| formula | space group | system | theory | remark | result |
|---|---|---|---|---|---|
| (112̄0)-oriented NbW₂AlN₄ surface | P3m1, #156 | 7.5 Å thin film | r2SCAN | - | density of electronic states g(E) within roughly 0.2 eV on either side of the Fermi level 0.183 states/eV per atom |
| FePt₄ | I4/m, #87 | - | PBEsol+SOC | - | density of electronic states g(E) within roughly 0.2 eV on either side of the Fermi level 1.226 states/eV per atom; maximum spin magnetic moment on a single atom 3.075 μB; max. abs. orbital moment on a single atom 0.038 μB |
| (001)-oriented Nb₃WMo₈ surface | Immm, #71 | 9.5 Å thin film | r2SCAN+SOC | - | density of electronic states g(E) within roughly 0.2 eV on either side of the Fermi level 0.783 states/eV per atom |
| (100)-oriented TiTa₂Si₂ surface | P4/mbm, #127 | 6.6 Å thin film | PBEsol | - | density of electronic states g(E) within roughly 0.2 eV on either side of the Fermi level 1.087 states/eV per atom |
| (010)-oriented BaCu₂P₄ surface | Fddd, #70 | 12.6 Å thin film | HSE06 | - | density of electronic states g(E) within roughly 0.2 eV on either side of the Fermi level 0.045 states/eV per atom |
| IrNiSn₄ | P4/mmm, #123 | - | vdW-DF-C09 | - | density of electronic states g(E) within roughly 0.2 eV on either side of the Fermi level 0.346 states/eV per atom |
| (001)-oriented Ca₄Sn₂N surface | I4₁/amd, #141 | 21.5 Å thin film | PBEsol | - | density of electronic states g(E) within roughly 0.2 eV on either side of the Fermi level 0.573 states/eV per atom |
| (101)-oriented MgLa₂N₂ surface | I4/mmm, #139 | 10.8 Å thin film | r2SCAN | - | density of electronic states g(E) within roughly 0.2 eV on either side of the Fermi level 0.483 states/eV per atom |
| Nb3Ru | Cmcm | (001) surface, 4.5 Å film | MS-B86bl | - | density of electronic states g(E) within roughly 0.2 eV on either side of the Fermi level 1.255 states/eV per atom |
| (110)-oriented Zr₃Ti₂Ag surface | P4/mmm, #123 | 10.8 Å thin film | r2SCAN | - | density of electronic states g(E) within roughly 0.2 eV on either side of the Fermi level 1.316 states/eV per atom |
| (111)-oriented PdZn₃ surface | Pm3̄m, #221 | 6.6 Å thin film | HSE06 | doubtful | density of electronic states g(E) within roughly 0.2 eV on either side of the Fermi level 0.268 states/eV per atom |
| ZrMn₂B₂ | I4/mmm, #139 | - | PBEsol | - | density of electronic states g(E) within roughly 0.2 eV on either side of the Fermi level 0.749 states/eV per atom; near-EF spin polarization 51.94 %; modulus of rigidity (Hill average) 102.6 GPa; VRH-averaged elastic modulus E 270.6 GPa; C11 316.7 GPa; C12 277.9 GPa |
| (311)-oriented L12 TiIr₃ surface | - | 3.5 Å thin film | HSE06 | - | density of electronic states g(E) within roughly 0.2 eV on either side of the Fermi level 0.694 states/eV per atom |
| NbRuP | Pnma | (010) surface, 3.7 Å film | PBEsol | - | density of electronic states g(E) within roughly 0.2 eV on either side of the Fermi level 0.945 states/eV per atom |
| Y₂CoAl₄Ge₂ | - | slab cut parallel to the (001) plane, approximately 10 Å thick, indexed in the unit cell of the ordered structure | PBEsol | doubtful | density of electronic states g(E) within roughly 0.2 eV on either side of the Fermi level 0.618 states/eV per atom |
| (001)-oriented ScIrGa surface | Pnma, #62 | 15.0 Å thin film | rMS-RPBEl | - | density of electronic states g(E) within roughly 0.2 eV on either side of the Fermi level 0.584 states/eV per atom |
| Ca₂Mg₂Cu | - | slab cut parallel to the (112̄0) plane, approximately 8 Å thick, indexed in the unit cell of the ordered structure | HSE06 | - | density of electronic states g(E) within roughly 0.2 eV on either side of the Fermi level 0.695 states/eV per atom |
| Y₆GaSb₂ | P6̄2m, #189 | - | SG4 | - | density of electronic states g(E) within roughly 0.2 eV on either side of the Fermi level 1.645 states/eV per atom |
| In2Sn7 | P-31m | (10-10) surface, 19.7 Å film | LDA | doubtful | density of electronic states g(E) within roughly 0.2 eV on either side of the Fermi level 0.527 states/eV per atom |
| (001)-oriented SrPtIn surface | P2₁3, #198 | 10.5 Å thin film | r2SCAN+SOC | - | density of electronic states g(E) within roughly 0.2 eV on either side of the Fermi level 0.483 states/eV per atom |
| (0001)-oriented Cu₃In surface | P6₃/mmc, #194 | 4.3 Å thin film | MS-PBEl | - | density of electronic states g(E) within roughly 0.2 eV on either side of the Fermi level 0.444 states/eV per atom |
| MgScPt | - | (001) film, about 8 Å thick (on the ordered crystal's own axes), with Ti for the outermost Sc | PBEsol | - | density of electronic states g(E) within roughly 0.2 eV on either side of the Fermi level 0.913 states/eV per atom |
| Sc2Ru3In | Cmmm | (100) surface, 6.6 Å film | PBEsol | - | density of electronic states g(E) within roughly 0.2 eV on either side of the Fermi level 1.255 states/eV per atom |
| TbIr₂Ge₂ | - | slab cut parallel to the (100) plane, thickness ~8 Å, Rh replacing the outermost Ir atoms | PBEsol | - | density of electronic states g(E) within roughly 0.2 eV on either side of the Fermi level 1.767 states/eV per atom; near-EF spin polarization -74.59 %; maximum spin magnetic moment on a single atom 5.841 μB |
| (112̄0)-oriented Sr₆Pt₂Pd surface | P3̄1m, #162 | 11.0 Å thin film | r2SCAN | - | density of electronic states g(E) within roughly 0.2 eV on either side of the Fermi level 0.606 states/eV per atom |
| CoPtNi3 | I4mm | (110) surface, 5.5 Å film | r2SCAN | - | density of electronic states g(E) within roughly 0.2 eV on either side of the Fermi level 1.044 states/eV per atom; near-EF spin polarization -67.73 %; maximum spin magnetic moment on a single atom 2.116 μB |
| (100)-oriented InAlSe₂ surface | I4/mcm, #140 | 8.1 Å thin film | HSE06 | doubtful | density of electronic states g(E) within roughly 0.2 eV on either side of the Fermi level 0.079 states/eV per atom |
| TiRh₃ | - | slab cut parallel to the (111) plane, thickness ~13 Å, Co replacing the outermost Rh atoms | PBEsol | - | density of electronic states g(E) within roughly 0.2 eV on either side of the Fermi level 1.045 states/eV per atom; near-EF spin polarization -23.03 %; maximum spin magnetic moment on a single atom 1.420 μB |
| TaMo₂S₃Se₃ | Cm, #8 | two-dimensional (2D) nanosheet, 1L nanosheet | HSE06+D3(BJ) | - | density of electronic states g(E) within roughly 0.2 eV on either side of the Fermi level 0.231 states/eV per atom |
| (100)-oriented Ti₂Ag surface | I4/mmm, #139 | 4.4 Å thin film | r2SCAN | - | density of electronic states g(E) within roughly 0.2 eV on either side of the Fermi level 1.478 states/eV per atom |
| TiZnGa | - | (11-20) film, about 8 Å thick, with Al for the outermost Ga | HSE06 | - | density of electronic states g(E) within roughly 0.2 eV on either side of the Fermi level 0.446 states/eV per atom |
| Ni5CuAl4 | P4/mmm | (101) surface, 11.3 Å film | LDA | - | density of electronic states g(E) within roughly 0.2 eV on either side of the Fermi level 0.529 states/eV per atom |